DFT results

According to r2SCAN+rVV10 with independent particles and r2SCAN+rVV10's gap, ordered Ta0.5Nb0.5TeI (Cm) (gap: own, wavelength: 1385, thickness: 500) has a spread of the onset of absorption between polarisations of 0.00 eV, an absorption coefficient at 1385 nm of 3.50 per μm, a limiting solar efficiency of a film 500 nm thick of 16.6 % and an electronic permittivity by independent particles of 14.79.

At the r2SCAN, from the optical spectrum level, AlLiZn (Imma) (wavelength: 200, thickness: 10) shows a plasma energy of the free electrons of 5.26 eV.

At the GGA-PBEsol level, CHf2N3Zr2 (R-3m) shows a net moment of 0.0 μB/atom.

According to r2SCAN, quasi-harmonic to first order, Br3Li2Na (P-3m1) has a mean linear thermal expansion at 300 K by r2SCAN of 52.4 10⁻⁶/K and a mean Grüneisen parameter at 300 K by r2SCAN of 2.20.

At the GGA-PBE level, ordered Mg2.5Hg0.5Ga1.5Al0.5 (R3m) shows a volume of 20 Å³/atom.

According to r²SCAN, Al4Li5Ru2 (R-3m) has a highest vibration at Γ, without the longitudinal shift of 499 cm⁻¹, a lowest optical vibration of 85 cm⁻¹ and a root-mean-square frequency of the vibrations of 303 cm⁻¹.

At the r2SCAN+rVV10 level, β-ClNZr shows a mean electron mass of 0.81 m_e.

According to r²SCAN, Hg2In2Ni (Pn-3m) has a share of sunlight that a flat surface absorbs of 28 %, a plasmonic quality −ε1/ε2 at 633 nm of 0.59, a reflectance at 633 nm of 64 %, a transmittance of daylight through a film 10 nm thick of 25 %, a contrast of the reflectance between polarisations at 633 nm of 0 points and a mean ε2 of the transitions between bands from 800 to 2500 nm of 26.8.